Simulation summary

1. trigonal Cs2 F6 Sn1 (space group P$\bar{3}$m1): Boltzmann equation in r2SCAN mean width of the phonons, as a share of their frequency, at 300 K by the Boltzmann equation in r2SCAN 8.01 %
2. orthorhombic Cs1 Te5 Tl1 (space group Cmcm): Boltzmann equation in r2SCAN+rVV10 mean width of the phonons, as a share of their frequency, at 300 K by the Boltzmann equation in r2SCAN 9.50 %
3. orthorhombic Hg4 S1 Se3 (space group Pmn2$_1$): Boltzmann equation in r2SCAN+rVV10 mean width of the phonons, as a share of their frequency, at 300 K by the Boltzmann equation in r2SCAN 25.50 %
4. K2PtAs2 (space group Cmcm): Boltzmann equation in r2SCAN mean width of the phonons, as a share of their frequency, at 300 K by the Boltzmann equation in r2SCAN 10.83 %